Crystal  System  Theory  Remark  Interlayer spacing between cation layers 7 and 8 (numbered from the positively polarized surface) [Å]
a free-standing (011) film of 8 cation layers cut from polar orthorhombic (Pca21) HfO2  polar axis c, at -3% biaxial strain, with 1 × (OH⁻ added on the positive face and H⁺ added on the negative face) per 35 Å² cell  r2SCAN+rVV10  not checked against measurements; it may have no barrier to the lower form; only metastable  1.695
free-standing ZrO2 slab (parent phase: polar orthorhombic Pca21, orientation: (001), cation layers: 8)  P_s along c, 1×2 surface mesh, O²⁻ added to and removed from the positive and negative faces respectively, 1 each per 53 Å² cell  r2SCAN+rVV10  not checked against measurements  2.569